Simulation summary

With r²SCAN+rVV10, we obtain for a 5-atom Ni cluster on Cu(111) (lowest form found, unreacted with the surface) (remark: this method missed its lab check) a cluster binding energy per atom vs. separated adatoms on the surface (positive = bound) of 0.66 eV, an adatom detachment energy (one atom, final state an isolated adatom) of 0.98 eV, a formation energy per atom with respect to bulk metal of 1.05 eV, an Eb/n relative to isolated gas-phase atoms (positive = bound) of 3.80 eV and a fragmentation energy, N → 3 + 2 atoms, both fragments adsorbed of 1.32 eV.